First-principles data

Sr3PbO4 (strontium lead oxide) (space group Pm-3m, cubic) | DFT-PBEsol | lowest optical phonon at the zone centre (negative if imaginary): -140.4 cm⁻¹ | mean electronic relative permittivity: 6.579 | long-wavelength refractive index (mean over directions): 2.565 | birefringence (extraordinary less ordinary index): 0.000